| Formula | System | Theory | Bond order between zinc and chlorine from Wiberg analysis | Zn–OH2 Wiberg bond index |
|---|---|---|---|---|
| aqueous species ZnCl3(H2O)⁻ | four-coordinate tetrahedral, total spin 0 | ωB97M-V/SMD//B3LYP-D4 with no outer waters | 0.24 | 0.09 |
| [ZnCl2(H2O)2] dissolved in water | four-coordinate tetrahedral, total spin 0 | ωB97M-V/SMD//B3LYP-D4 with no outer waters | 0.28 | 0.11 |